Calculated properties

AlCuCo in Pm, 5 GPa; DFT (PBE); longest Al bond length in the first coordination shell: 2.803 angstrom; relative volume variation: -3.278 %
AlGaIn2Sb4 in Cm, +4.5% biaxial strain parallel to (001); DFT (PBE); longest Al bond length in the first coordination shell: 2.788 angstrom; out-of-plane strain normal to (001): -3.475 %
GaAlIn3As5 in Cm, +0.5% [010] uniaxial strain; DFT (PBEsol); longest Al bond length in the first coordination shell: 2.488 angstrom; mean strain normal to the load axis: -0.134 %
GaAlNP in Pmm2; DFT (PBEsol); longest Al bond length in the first coordination shell: 1.960 angstrom
InAl2P3 in Cmc21; DFT (PBE); longest Al bond length in the first coordination shell: 2.397 angstrom
In3Ga2AlN6 in Cm, at 4 GPa; DFT (PBE); longest Al bond length in the first coordination shell: 1.989 angstrom; relative volume variation: -2.584 %
Al7Co in P2/m, +1.5% biaxial strain parallel to (001); DFT (PBEsol); longest Al bond length in the first coordination shell: 2.934 angstrom; out-of-plane strain normal to (001): -1.446 %
Al2Ni3Ti3 in Pm, +2% biaxial strain parallel to (001); DFT (PBEsol); longest Al bond length in the first coordination shell: 3.113 angstrom; out-of-plane strain normal to (001): -2.184 %
ScCu2AlO4 in C2/m, +1% biaxial strain in the (001) plane; DFT (PBEsol); longest Al bond length in the first coordination shell: 1.976 angstrom; out-of-plane strain normal to (001): -0.847 %
Al2Ba3Si2 in Immm, -1% biaxial strain parallel to (001); DFT (r2SCAN); longest Al bond length in the first coordination shell: 2.615 angstrom; out-of-plane strain normal to (001): 0.670 %
AlAgPt2Mo12 in P2/m, -2% biaxial strain parallel to (010); DFT (PBE); longest Al bond length in the first coordination shell: 2.809 angstrom; out-of-plane strain normal to (010): 1.305 %
ordered Ga1.5Al0.5O3 in Cm, -2.4% [010] uniaxial strain; DFT (PBE); longest Al bond length in the first coordination shell: 1.825 angstrom; mean strain normal to the load axis: 0.669 %
AlInSc2N4 in P2/m, -1% biaxial strain parallel to (001); DFT (LDA); longest Al bond length in the first coordination shell: 2.144 angstrom; out-of-plane strain normal to (001): 0.476 %
AlCu in P21/m, -1% biaxial strain in the (010) plane; DFT (PBEsol); longest Al bond length in the first coordination shell: 2.924 angstrom; out-of-plane strain normal to (010): 0.729 %
In2ScAlN4 in Pm, +3% biaxial strain in the (100) plane; DFT (PBEsol); longest Al bond length in the first coordination shell: 2.041 angstrom; out-of-plane strain normal to (100): -1.999 %
AlB5N6 in Amm2, 8 GPa; rev-vdW-DF2; longest Al bond length in the first coordination shell: 1.712 angstrom; relative volume variation: -13.18 %